Simulation summary

| Compound | System | Functional | Remark | 0 K thermochemical threshold energy [eV] |
|---|---|---|---|---|
| gas-phase dissociative ionization e⁻ + Ge(hmds)(OH) → Ge(OH) + hmds⁺ (rearranged) + 2 e⁻ | hmds: bis(trimethylsilyl)amido | ωB97M-V//ωB97X-D3(BJ) | not checked against measurements | 9.47 |